With r2SCAN+rVV10, we obtain for rhombohedral SrAgTeBr (R-3m) a first-neighbor distance r(Ag–Te) of 2.86 angstrom and a first-neighbor distance r(Sr–Br) of 3.06 angstrom. Calculations on full-Heusler Fe2TaAl with r2SCAN yield an elastic stiffness C11 of 451 GPa, an elastic stiffness C12 of 133 GPa and an elastic stiffness C44 of 164 GPa. With HSE06, we obtain for triclinic Li4FeCrO6 (P1) a calculated bandgap energy of 2.3 eV. With HSE06, we obtain for orthorhombic Rb7K5O6 (Amm2) a calculated min. direct gap of 1.91 eV and a calculated SOC-corrected band gap of 1.81 eV.